Calculated properties

Crystal; Symmetry; Case; Theory; Remark; Result
HfZrN2; P-6m2, no. 187; +0.75% biaxial strain in the (10-10) plane; vdW-DF-C09; -; "electronic density of states near the Fermi level (within about 0.2 eV) 0.270 states/eV per atom; total energy per atom referenced to zero strain 2.403 meV per atom; average in-plane stress (tensile positive) 4.197 GPa"
1T-MoTe2; P-3m1; -; LAK; -; electronic density of states near the Fermi level (within about 0.2 eV) 0.327 states/eV per atom
TaMoTe4; -; two-dimensional structure, +2% biaxial strain in its plane; DFT-PBEsol; -; electronic density of states near the Fermi level (within about 0.2 eV) 0.760 states/eV per atom
Y2CuS4; I4/mmm, no. 139; on the lattice of La2CuS4; DFT-PBEsol; doubtful; electronic density of states near the Fermi level (within about 0.2 eV) 0.165 states/eV per atom
In3AsSb2; I4/mmm; -4.5% biaxial strain in the (001) plane, other dimensions held; DFT-PBEsol; doubtful: the k-mesh, or the interpolation on it, may be too coarse; electronic density of states near the Fermi level (within about 0.2 eV) 0.537 states/eV per atom
W2MoGeSi5; Cm, no. 8; -3% uniaxial strain along [001]; DFT-PBE; -; "electronic density of states near the Fermi level (within about 0.2 eV) 0.144 states/eV per atom; total energy per atom referenced to zero strain 14.30 meV per atom; uniaxial normal stress (compression negative) -11.05 GPa"
Cr3Si; Fm-3m; -; DFT-PBEsol; doubtful; "electronic density of states near the Fermi level (within about 0.2 eV) 0.843 states/eV per atom; spin polarisation of the electronic states near the Fermi level -2.25 %"
Ba2ZrTiSe6; P-3m1, no. 164; at 4.5 GPa; RPBE; -; electronic density of states near the Fermi level (within about 0.2 eV) 0.313 states/eV per atom